First-principles data

r2SCAN meta-GGA run on Sr2LiAgIn4Sn2 [Amm2], 1 + 1 superlattice finished: mean distance from Li to its 5 nearest neighbours = 2.770 Å